First-principles data

Within HSE06, NaB6C (Amm2) is found to have a lattice constant a of 4.735 angstrom, a b-axis length of 9.476 angstrom, a unit-cell edge length c of 5.687 angstrom, a mass per unit volume of 2.600 g/cm^3, a mean nearest-neighbour (NN) spacing of 1.749 angstrom and a shortest B–neighbor distance in the first coordination shell of 1.589 angstrom. Within PBEsol, MnP-type PdSi (at 3 GPa) is found to have a near-Fermi-level density of states (DOS, window half-width ≈ 0.2 eV) of 0.236 states/eV per atom, a G$_{VRH}$ of 70.71 GPa, a polycrystalline Young's modulus (Hill) of 188.4 GPa, a Poisson's ratio (Hill) of 0.332, a v$_L$ (polycrystal) of 6.000 km s⁻¹ and a shear sound speed (polycrystalline) of 3.009 km s⁻¹. Within PBEsol, GeSe$_2$ (I$\bar{4}$2d) (at 2 GPa) (remark: doubtful: it relaxed to a cell whose proportions differ from the given one's by over 8%) is found to have a harmonic average of the effective mass of holes over crystal directions of 0.289 m₀. Co6NiGe2Si2 (P3m1) was studied in SevenNet-l3i5 (machine-learned potential) (remark: without LO-TO splitting), where its highest optical phonon frequency at Γ equals 385 cm⁻¹.